{"compound": "TiTa₂W₃", "space_group": "P4/mmm", "system": "molybdenum atom occupying a tantalum lattice site, substitution level 1/8", "method": "MS-PBEl", "N(E) within ~0.4 eV of E_F [states/eV per atom]": 0.980}
{"compound": "Ti₆Ir₇Al₁₆", "space_group": "Fm3̄m", "method": "optB88-vdW", "remark": "doubtful", "N(E) within ~0.4 eV of E_F [states/eV per atom]": 0.522}
{"compound": "YbCuSb", "space_group": "P6₃/mmc", "method": "HSE12s", "remark": "doubtful", "N(E) within ~0.4 eV of E_F [states/eV per atom]": 0.052}
{"compound": "Cu₂HgGeSe₂Te₂", "space_group": "C2", "system": "iodine atom occupying a tellurium lattice site, substitution level 1/8", "method": "r2SCAN", "N(E) within ~0.4 eV of E_F [states/eV per atom]": 0.141}
{"compound": "Ni₃Cu₅", "space_group": "Fmmm", "method": "rMS-RPBEl", "N(E) within ~0.4 eV of E_F [states/eV per atom]": 1.064}
{"compound": "Sc₂IrInO₈", "space_group": "Cmmm", "system": "neutral scandium vacancy, supercell size: 24 atoms", "method": "r2SCAN", "remark": "doubtful: the average over energy may be far from the value at the Fermi level itself, and can even change the other way", "N(E) within ~0.4 eV of E_F [states/eV per atom]": 0.433}
{"compound": "Ca2PtAl3", "space_group": "P63/mmc", "method": "HSE06", "N(E) within ~0.4 eV of E_F [states/eV per atom]": 0.274}
{"compound": "SrGaBi", "space_group": "Pnma", "system": "neutral bismuth vacancy, supercell size: 24 atoms", "method": "MS1", "N(E) within ~0.4 eV of E_F [states/eV per atom]": 0.282}
{"compound": "NbW₃Se₇Te", "space_group": "P3m1", "system": "neutral tungsten vacancy (site 2 of 3), supercell size: 48 atoms", "method": "optB86b-vdW", "N(E) within ~0.4 eV of E_F [states/eV per atom]": 0.339}
{"compound": "Ta₆Nb₂CN₃", "space_group": "P2/m", "system": "neutral tantalum vacancy (site 2 of 3), supercell size: 24 atoms", "method": "PBEsol", "N(E) within ~0.4 eV of E_F [states/eV per atom]": 0.431}
{"compound": "CaTi2IrO8", "space_group": "Cmmm", "system": "neutral O vacancy (next to 2 Ti), 24-atom cell", "method": "OFR2", "N(E) within ~0.4 eV of E_F [states/eV per atom]": 0.414}
{"compound": "Hf3TaS2Te3Se3", "space_group": "Pm", "method": "r2SCAN+rVV10", "N(E) within ~0.4 eV of E_F [states/eV per atom]": 0.338}
{"compound": "Hf2MoN3", "space_group": "P-6m2", "method": "r2SCAN", "N(E) within ~0.4 eV of E_F [states/eV per atom]": 0.518}
{"compound": "Sn₄Ge₁₁Si", "space_group": "P3m1", "method": "r2SCAN+SOC", "N(E) within ~0.4 eV of E_F [states/eV per atom]": 0.131}
{"compound": "Ta₄Ti₃C₇", "space_group": "R3m", "method": "r2SCAN", "N(E) within ~0.4 eV of E_F [states/eV per atom]": 0.276}
{"compound": "CsCl-type CoSi", "space_group": "Pm-3m", "method": "PBEsol+SOC", "N(E) within ~0.4 eV of E_F [states/eV per atom]": 0.697, "max. atomic spin moment m_s [μB]": 0.471, "maximum absolute local orbital moment [μB]": 0.012}
{"compound": "β1-Ni₃Si", "system": "aluminum atom occupying a nickel lattice site, substitution level 1/24", "method": "OFR2", "N(E) within ~0.4 eV of E_F [states/eV per atom]": 0.504}
{"compound": "rutile-type RuO₂", "system": "sodium atom occupying a ruthenium lattice site, substitution level 1/8", "method": "LDA", "N(E) within ~0.4 eV of E_F [states/eV per atom]": 0.569}
{"compound": "ScHfAg", "space_group": "Pnma", "method": "WC", "N(E) within ~0.4 eV of E_F [states/eV per atom]": 1.034}
{"compound": "TaMn₂Ga", "space_group": "P4/mmm", "system": "zinc atom occupying a gallium lattice site, substitution level 1/8", "method": "PBEsol", "N(E) within ~0.4 eV of E_F [states/eV per atom]": 0.686, "spin polarisation near the Fermi level [%]": -56.66, "net spin magnetic moment per cell [μB]": 17.49, "max. atomic spin moment m_s [μB]": 1.339}
{"compound": "TaRh (001) surface", "space_group": "Pmma", "system": "d_slab = 4.8 Å", "method": "PBEsol", "N(E) within ~0.4 eV of E_F [states/eV per atom]": 1.135}
{"compound": "Nb₂CoPt", "space_group": "P4/mmm", "system": "neutral cobalt-on-platinum antisite defect, supercell size: 32 atoms", "method": "TM", "N(E) within ~0.4 eV of E_F [states/eV per atom]": 0.850}
{"compound": "Ta₈Nb₂C₇S", "space_group": "C2/m", "system": "middle pair", "method": "HSE06", "N(E) within ~0.4 eV of E_F [states/eV per atom]": 0.285}
{"compound": "LaSn", "space_group": "P2₁/m", "method": "vdW-DF3-opt1", "N(E) within ~0.4 eV of E_F [states/eV per atom]": 0.796}